Computed values

We ran PBEsol on TiPt4Zn2Al (P4/mmm) and found that its atomic volume is 14.3 Å³ per atom.